DFT (PBEsol) predicts that wurtzite gallium phosphide (space group P6₃mc, no. 186) has a total energy per atom referenced to the zinc-blende (B3) structure of 8.13 meV per atom.

RPA@r2SCAN gives rock salt gallium antimonide a total energy per atom referenced to the zinc-blende (B3) structure of 269.7 meV per atom.

PET-OMat-S (machine-learned potential) predicts that wurtzite boron phosphide has a total energy per atom referenced to the zinc-blende (B3) structure of 13.23 meV per atom.

hybrid DFT (HSE06) predicts that SiGe (space group P-6m2) (remark: doubtful: it includes the strain energy of another functional's geometry) has a total energy per atom referenced to the zinc-blende (B3) structure of 10.79 meV per atom.

WC gives GaAs (space group P63/mmc) (remark: doubtful: it includes the strain energy of another functional's geometry) a total energy per atom referenced to the zinc-blende (B3) structure of 278.1 meV per atom.

PET-OMat-S (machine-learned potential) predicts that NaCl-type boron arsenide has a total energy per atom referenced to the zinc-blende (B3) structure of 910.0 meV per atom.

DFT (LDA) gives beryllium selenide (space group P3̄m1, no. 164) a total energy per atom referenced to the zinc-blende (B3) structure of 109.7 meV per atom.

DFT (r2SCAN) gives wurtzite aluminum arsenide a total energy per atom referenced to the zinc-blende (B3) structure of 6.52 meV per atom.

WC gives beryllium telluride (space group Fm3̄m, no. 225) (remark: doubtful: it includes the strain energy of another functional's geometry) a total energy per atom referenced to the zinc-blende (B3) structure of 395.6 meV per atom.

vdW-DF-C09 predicts that wurtzite mercury sulfide (space group P6₃mc, no. 186) has a total energy per atom referenced to the zinc-blende (B3) structure of 0.94 meV per atom.

AM05 predicts that wurtzite aluminum antimonide has a total energy per atom referenced to the zinc-blende (B3) structure of 7.43 meV per atom.

RPA@r2SCAN gives NiAs-type MgSe (space group P63/mmc) a total energy per atom referenced to the zinc-blende (B3) structure of 4.23 meV per atom.

RPA@r2SCAN gives rock salt aluminum phosphide (space group Fm3̄m, no. 225) a total energy per atom referenced to the zinc-blende (B3) structure of 366.2 meV per atom.

DFT (PBEsol) predicts that magnesium telluride (space group Fm3̄m, no. 225) has a total energy per atom referenced to the zinc-blende (B3) structure of -2.47 meV per atom.